DFT results

When monoclinic TaV10Zr (space group C2/m, monoclinic) is calculated with HSE06, the density of states within about 0.4 eV of the Fermi level is 1.242 states/eV per atom. We ran r²SCAN on monoclinic BrCa4ClH6 (space group C2/m, monoclinic) and found that its static dielectric constant is 13.4. We ran DD-r2SCANH on Zn2Si2P2SbAs (space group P1) and found that its calculated band gap is 1.52 eV. We ran TM on α-F2Kr (space group I4/mmm, tetragonal) (at 4 GPa) and found that its calculated band gap is 3.34 eV. When rhombohedral Cd2S2Te3Zn3 (space group R3m, rhombohedral) (+0.8% equibiaxial strain in (0001)) is calculated with HSE06, the lattice constant a is 4.299 Å, the lattice constant c is 52.23 Å, the density is 5.173 g/cm³, the mean distance to the nearest neighbour is 2.569 Å, the shortest distance from Zn to its first shell of neighbours is 2.340 Å and the longest distance from Zn to its first shell of neighbours is 2.649 Å. When rhombohedral Ge2N4Sn (space group R3m, rhombohedral) is calculated with PBEsol, the lowest optical phonon at the zone centre (negative if imaginary) is 122.8 cm⁻¹. When tetragonal CoMo (space group P4/mmm, tetragonal) (lattice fixed to that of MoIr) is calculated with r2SCAN+rVV10, the magnetic moment is 0.83 μB per atom. We ran PBEsol on monoclinic GaInN5ScY2 (space group Cm, monoclinic) (remark: without LO-TO splitting) and found that its highest zone-center phonon is 617 cm⁻¹. We ran PBEsol on W2CoRh (space group Pmm2) (remark: without LO-TO splitting) and found that its highest zone-center phonon is 239 cm⁻¹. When rhombohedral F6FrOs (space group R-3m, rhombohedral) (+2% equibiaxial strain in (10-10)) is calculated with LDA, the largest spin moment on one atom is 2.119 μB. We ran rev-vdW-DF2 on Cu2PbTe3 (space group Imm2) and found that its density of states within about 0.2 eV of the Fermi level is 0.665 states/eV per atom. When tetragonal NiRhSi2 (space group P4mm, tetragonal) is calculated with SevenNet-l3i5 (machine-learned potential) (remark: doubtful: it relaxed to a cell whose proportions differ from the given one's by over 8%), the elastic constant C44 is 79.51 GPa and the Poisson's ratio (Hill average) is 0.378.